First-principles data

According to r²SCAN-D4/SMD//B3LYP-D4, aqueous HF–HCl etching of the Si-O bond of Si(OH)2-O in the ring cluster Si(OH)2O(SiH2O) (model of strained SiO2) (3 further explicit waters, etchant at 1 mol/L, its parts already together, associative path) (remark: this method missed its lab check; no saddle was found, so a constrained structure stands in for it; in ωB97M-V/SMD it lies below a neighboring minimum, so is no barrier from that side) has a Gibbs energy of the second transition state relative to the separated reactants (Si-O breaks and H transfer, 25 °C) of -29.0 kJ/mol.

According to DFT-PBEsol, rutile TiO2 with 1 Pb_Ti and 2 H_i per 16-f.u. cell (lowest arrangement found, stress-free, space group P1, the ideal rutile cell's axes a ≤ b, single domain at 0 K and fixed strain) (remark: the same calculation in r2SCAN+rVV10 missed its lab check; the rutile cell can't hold a distortion that may lower it; the cell is polar, so this may be a frozen ferroelectric's response; the gap is narrow, which makes responses unsure; undoped rutile TiO2 comes out much too soft) has a permittivity between fields of ±1 MV/cm (along c) of 193, a polarization induced by 1 MV/cm (along c, in the stiffer sense) of 13.61 μC/cm², an energy density stored at 1 MV/cm (along c, in the stiffer sense) of 6.27 J/cm³, a polarization induced by 1 MV/cm (along c, in the softer sense) of 20.34 μC/cm² and an energy density stored at 1 MV/cm (along c, in the softer sense) of 10.33 J/cm³.

At the HSE06 ΔSCF level, an O atom (bonded to 2 Si at 1.61 to 1.65 Å with an angle of 153°; 2.4 Å from the defect's centre; 0.3 Å into the amorphous Si4O5N2 from the interface) at interstitial H (charge -1; 1.0 Å into the Si from the interface) in a stack of Si4O5N2/Si(001) stack (remark: atoms' shifts narrowly missed their lab check; one small model of the interface; a bond of the stack has broken) shows a core-level O 1s binding-energy shift (relative to the mean line inside the amorphous Si4O5N2 without the defect) of -1.25 eV.

At the r²SCAN + transition-state theory with a kT/h prefactor level, a regular In-O bond near the interface of Al2O3 on In-terminated InP(001) (0.5 Å into the amorphous Al2O3 from interface 1, the upper cation-terminated (001) face of InP against Al2O3, total charge 0, reaction: In-O + H2 → In-H + H-O) (remark: one path at one site in one model; the bonds that change differ from those named; may include a change elsewhere in the stack; not checked against measurements) shows a log10 of the zero-point-corrected forward rate per second (at 125 °C) of 10.0 and a log10 of the zero-point-corrected forward rate per second (at 400 °C) of 11.4.

According to RPA@PBEsol//r²SCAN+rVV10, the reaction OH(surface) + HF(g) → F(surface) + H2O(g) on SrO-terminated, hydroxylated and reconstructed tetragonal SrTiO3(001) surface with two-Sr-bridging OH and lattice OH, after exchanging 1.7 OH per nm² for F (1.21 nm² cell) (remark: not checked against measurements) has a mean reaction energy (from zero up to this coverage) of -0.77 eV.

At the HSE06-D3(BJ)//r²SCAN+rVV10 level, the etch step (*Ge)(*GeH)2Ge• + CCl4(g) → (*Ge)(*GeH)2GeCl + CCl3(g) (the dangling bond taking Cl from CCl4) on H-terminated Ge(110) (one H per surface Ge atom) (1.36 nm² cell) (remark: its k-points omit Γ, so the gap may be too wide) shows a computed gap of the thin slab with its surface states (before the step) of 1.14 eV, a highest occupied level of the slab (before the step, relative to vacuum) of -5.04 eV, a lowest unoccupied level of the slab (before the step, relative to vacuum) of -3.90 eV, a computed gap of the thin slab with its surface states (at the transition state) of 1.02 eV, a computed gap of the thin slab with its surface states (after the step, with any gaseous product gone) of 2.47 eV and a highest occupied level of the slab (after the step, with any gaseous product gone, relative to vacuum) of -5.38 eV.

At the CCSD(T)//ωB97X-D3(BJ) level, F⁺ fragment ion production via e⁻ + SF5Br → SF4Br + F⁺ + 2e⁻ in the gas phase (remark: not checked against measurements; a species has a lower, rearranged form) shows a thermochemical threshold energy at 0 K of 21.71 eV.

According to harmonic transition-state theory on rev-vdW-DF2, the reaction Mo(C6H6)(CO)3* → Mo(cyclo[CCHCHCHCHCH])(CO)3* + H* on Mo(110) precovered with 9.1 CO per nm² (1.75 nm² cell) (remark: this method missed its lab check on clean surfaces' barriers; the barrier may be too high, as the path starts above the reactants' lowest state; may be too fast, as any rise to the separated fragments isn't counted) has a log10 of the forward rate constant in s⁻¹ (200 °C) of -14.7, a log10 of the forward rate constant in s⁻¹ (300 °C) of -9.7 and a log10 of the forward rate constant in s⁻¹ (400 °C) of -6.1.